DFT results

| Crystal | Symmetry | Method | Remark | ΔH<sub>f</sub> [eV/atom] |
|---|---|---|---|---|
| CsYS2 | R-3m | PET-MAD-S 1.6 (machine-learned potential) | - | -2.20 |
| monoclinic Sc<sub>3</sub>Se<sub>2</sub>O<sub>2</sub> | C2/m, monoclinic | DFT (PBEsol) | - | -2.41 |
| LuSc3Ti2Co6 | Cm | MACE-MPA-0 (machine-learned potential) | - | -0.34 |
| Sn3Ge3Si2 | R3m | HSE06 hybrid DFT | - | 0.16 |
| orthorhombic Ni<sub>3</sub>Mo | Pmmm, orthorhombic | r²SCAN+rVV10 | - | 0.04 |
| SrFe2C2 | I4/mmm | SCAN | doubtful: it includes the strain energy of another functional's geometry | 0.04 |
| cubic VSi | P2<sub>1</sub>3, cubic | HSE06 hybrid DFT | - | -0.52 |
| monoclinic InNaAg<sub>2</sub>I<sub>4</sub> | P2/m, monoclinic | DFT (PBEsol) | - | -0.62 |
| FeCu2Ga4 | I4/mmm | r2SCAN meta-GGA | doubtful: a missing or small moment may come from starting with too little spin, or none | 0.00 |
| orthorhombic ordered In<sub>0.5</sub>Al<sub>0.5</sub>As<sub>0.75</sub>Sb<sub>0.25</sub> | Amm2, orthorhombic | DFT (PBEsol) | - | -0.23 |
| Ti3Sn | Cmcm | HSE06 hybrid DFT | - | -0.31 |
| cubic ordered Rb<sub>0.75</sub>K<sub>0.25</sub>H | Pm-3m, cubic | r2SCAN meta-GGA | - | -0.26 |